DFT results

| Formula | Symmetry | Case | Functional | Remark | Work function φ [eV] |
|---|---|---|---|---|---|
| MgHfSb | P4/nmm | (001) surface, 14.7 Å film | PBEsol | - | 3.80 |
| Hf₃S₂SeTe₃ | - | neutral missing sulfur atom in a sheet, 36-atom cell | LDA | doubtful | 4.71 |
| V₅Mo | Cmmm | (100) surface, 6.3 Å film | r2SCAN | - | 4.85 |
| BaSrBiF₂ | I4mm | (100) surface, 4.1 Å film | HSE06 | doubtful | 3.50 |